| formula | space group | measured | functional | result |
|---|---|---|---|---|
| aluminum tantalate | I4$_{1}$md | AlTaO4 (alumotantite, Pbcn): density = 7.47 g/cm³ | r2SCAN | theoretical density 7.30 g cm⁻³; cohesive energy per atom 6.99 eV atom⁻¹ |
| In$_{2}$Au$_{2}$Li$_{3}$Na | P$\bar{4}$m2 | - | r2SCAN | theoretical density 7.65 g cm⁻³; decomposition energy (negative if stable) 30 meV atom⁻¹; cohesive energy per atom 2.63 eV atom⁻¹; density of states at the Fermi energy 0.33 per eV per atom |